Computed values

Crystal  Symmetry  System  Functional  Remark  Cell volume per atom [Å3/atom]
orthorhombic TaNbO5  Pmn2_1, #31  -  PBE  -  14.2
rhombohedral Li3SbTe3S  R3m, #160  -  SevenNet-l3i5 (machine-learned potential)  -  34.6
monoclinic ordered SnS0.6Se1.4  Cm, #8  -  PBE+D3(BJ)  -  24.6
trigonal GeSi3C3Sn  P3m1, #156  [1-100] axis strained uniaxially by +0.5%  MACE-MPA-0 (machine-learned potential)  doubtful: it relaxed to a cell whose proportions differ from the given one's by over 8%  14.3
cubic mercury chromium sulfide  Fd-3m, #227  [110] axis strained uniaxially by -2%  PBEsol  -  18.6
tetragonal Na2MnZnSb2  P-4m2, #115  (001) biaxial strain, ε = +3%  SevenNet-0 (machine-learned potential)  -  25.7
SnSi2Ge3  P3m1  -1% uniaxial strain along [0001]  r²SCAN  -  23.5
monoclinic NiAl2  C2/m, #12  (001) biaxial strain, ε = -2.25%  PET-OMat-S (machine-learned potential)  -  13.1
Hf2WC3  I4/mmm  -  r2SCAN+SOC  -  11.6
orthorhombic AuAg2In3  Amm2, #38  [100] axis strained uniaxially by +2%  SevenNet-0 (machine-learned potential)  -  21.5
orthorhombic Ca2SnSb  Amm2, #38  -  PBEsol  -  28.9
monoclinic ordered BaSc2Hf0.5Zr0.5O6  Pm, #6  at 16 GPa  PBEsol  -  11.6
CdZnTe2  P3m1  +1% biaxial strain in the (0001) plane  PBE  -  33.0
hexagonal ScZn2Se3F  P-6m2, #187  -  rev-vdW-DF2  -  17.9
tetragonal Ge3SnTi2O9  P4/mmm, #123  -  MACE-MPA-0 (machine-learned potential)  -  12.3
Ga3Al2As4Sb  R3m  -  PET-OMat-S (machine-learned potential)  -  24.9
rhombohedral Co3Pd2Ni2  R3m, #160  (0001) biaxial strain, ε = -0.8%  PBE  -  12.2
HfTi3Si4  Pm  +3% biaxial strain in the (001) plane  PET-MAD-S 1.6 (machine-learned potential)  -  15.9
trigonal MgZrCSe  P3m1, #156  -  PBEsol  -  21.5
rhombohedral ordered Ba0.5Ca0.5TiO3  R3m, #160  -  PBEsol  -  12.2
monoclinic ordered Sc0.25Al0.5Ga0.25N  Cm, #8  at 7.5 GPa  PBEsol  -  11.1
monoclinic RuNiGeSi  P2_1/m, #11  (010) biaxial strain, ε = +4.5%  PET-OMat-S (machine-learned potential)  -  14.3
monoclinic C7Sn  Cm, #8  -  GFN1-xTB (tight binding)  doubtful: it relaxed to a cell whose proportions differ from the given one's by over 8%  9.1
Pb2ScTaO6  Amm2  -  MACE-MPA-0 (machine-learned potential)  -  14.3